DFT results

| formula | theory | remark | bond dissociation energy at 0 K [eV] |
|---|---|---|---|
| dissociation of an isolated Sn(allyl) molecule into atomic tin and an allyl radical | ωB97M-V//ωB97X-D3(BJ) | not checked against measurements; an atom's spin-orbit lowering may be too small | 2.00 |
| cleavage of the PI2–O bond in gas-phase POI2 | PBE0-D3(BJ)//ωB97X-D3(BJ) | not checked against measurements | 4.80 |
| the gas-phase dissociation BH2(NH3) → BH(NH3) + H | B2GP-PLYP-D3(BJ)//ωB97X-D3(BJ) | not checked against measurements; a ground state's spin is unsure | 4.18 |
| gas-phase dissociation TeHPh → TePh + H | r2SCAN-D4//ωB97X-D3(BJ) | not checked against measurements | 2.55 |
| cleavage of the HfCl3–SiCl3 bond in gas-phase Hf(SiCl3)Cl3 | ωB97M-V//ωB97X-D3(BJ) | not checked against measurements | 2.80 |
| gas-phase dissociation TeMe(SH) → Te(SH) + CH3 | B2GP-PLYP-D3(BJ)//ωB97X-D3(BJ) | not checked against measurements | 2.12 |
| gas-phase dissociation SeHPh → SeH + Ph | PBE0-D3(BJ)//ωB97X-D3(BJ) | not checked against measurements | 3.15 |
| the gas-phase dissociation SiCl3(OCH2CF3) → SiCl3 + OCH2CF3 | ωB97M-V//ωB97X-D3(BJ) | not checked against measurements | 5.03 |